| crystal | space group | functional | bulk elastic modulus [GPa] |
|---|---|---|---|
| SrCaNCl | R-3m | GGA-PBEsol | 58 |
| Ba$_2$NiSi$_3$ | Pmm2 | GGA-PBEsol | 63 |